Computed values

We ran SevenNet-l3i5 (machine-learned potential) on Au2HfSr in P4/mmm and found that its ΔE_f is -0.57 eV atom⁻¹.
When ordered Rb0.5K0.5Se3At in R3 is calculated with AK13, the average electron effective mass is 0.81 m0.
We ran HSE on ordered Ga0.8Al0.2Sb0.8As0.2 in Imm2 and found that its calculated lowest direct bandgap is 0.923 eV and its harmonic average of the effective mass of holes over crystal directions is 0.113 m0.
We ran r²SCAN on CaCuP in P63/mmc and found that its lowest zone-center optical phonon frequency (negative if imaginary) is 102.0 cm⁻¹.
We ran r²SCAN on F6He2MgTi in Fm-3m and found that its lowest zone-center optical phonon frequency (negative if imaginary) is 72.34 cm⁻¹, its average electronic part of the relative permittivity is 2.181, its polarization-averaged long-wavelength refractive index is 1.477 and its refractive index difference n_e − n_o is 0.000.
When Ba2Br2HgO2 in C2/m (-1.2% uniaxial deformation along [001]) is calculated with r2SCAN+D4, the calculated band-gap energy is 3.96 eV.
When AgLiPdY3 in I4/mmm is calculated with MACE-MPA-0 (machine-learned potential), the atomic volume is 23.6 Å³ per atom.
We ran SCAN+rVV10 on ordered CuGaTe0.5Se1.5 in C2 (remark: doubtful: it includes the strain energy of another functional's geometry) and found that its ΔE_mix vs. I-42d CuGaSe2 and I-42d CuGaTe2 is 13.26 meV/atom.
When O6SSrTe in R3 is calculated with r2SCAN+D3(BJ), the ΔE_f is -1.50 eV atom⁻¹.
When Hf2N2Ta in R3m is calculated with r²SCAN, the density ρ is 14.16 g/cm^3, the average nearest-neighbor distance ⟨d_NN⟩ is 2.240 Å, the cell parameter a is 3.100 Å, the unit-cell edge length c is 23.93 Å and the average Ta-site bond length (6 nearest neighbors) is 2.217 Å.
We ran HSE on Cu2Ga3 in P-3m1 and found that its atomic volume is 15.4 Å³ per atom.
When ordered BeS0.5Se0.5 in I-42d (external pressure of 10 GPa) is calculated with PET-OMat-S (machine-learned potential), the atomic volume is 14.4 Å³ per atom.
When Li3Lu2ScTe6 in P-31m is calculated with r²SCAN, the average electronic part of the relative permittivity is 8.327 and the polarization-averaged long-wavelength refractive index is 2.886.
We ran GGA-PBEsol on GaOs in Pm-3m (same cell size and shape as FeGa) (remark: without LO-TO splitting) and found that its top zone-centre optical mode is 296 cm⁻¹.
When ScZn2SbO6 in R3 (+3.6% uniaxial strain along [0001]) is calculated with r²SCAN (remark: without LO-TO splitting), the top zone-centre optical mode is 706 cm⁻¹.
We ran LDA on Ca2F6Hg in Immm ((001) in-plane biaxial strain of +2.4%, no out-of-plane cell relaxation) and found that its ΔE vs. the undeformed cell is 10.77 meV/atom and its mean in-plane normal stress in the tension-positive convention is 5.227 GPa.
When Cs2Ba2AsSb in P4mm (at 1 GPa) is calculated with HSE, the calculated lowest direct bandgap is 1.657 eV.
We ran HSE on SnSi3 in P3m1 and found that its calculated band-gap energy is 0.50 eV.
When Ba3O9TiZr2 in P-3m1 is calculated with GGA-PBEsol, the polarization-averaged long-wavelength refractive index is 2.327 and the refractive index difference n_e − n_o is -0.003.
We ran GGA-PBEsol on Pb3Ge11 in R3m and found that its bulk modulus B is 53 GPa.
When CsLaLuF7 in Amm2 is calculated with SevenNet-0 (machine-learned potential) (remark: without LO-TO splitting), the top zone-centre optical mode is 470 cm⁻¹.
When Sc2YAl2N5 in R3m is calculated with GGA-PBEsol, the bulk modulus B is 212 GPa.
When ordered Sc0.5In0.5N in P4/nmm is calculated with LDA, the elastic modulus C33 is 346.5 GPa, the elastic modulus C44 is 140.5 GPa, the isotropic Poisson ratio (VRH) is 0.243, the polycrystalline P-wave velocity is 7.529 km s⁻¹, the isotropic aggregate V_S is 4.384 km s⁻¹ and the Debye temperature from elastic constants is 641.4 K.
When Li2TlGaTe4 in I-4 (+1% uniaxial strain along [001]) is calculated with GGA-PBEsol (remark: without LO-TO splitting), the top zone-centre optical mode is 345 cm⁻¹.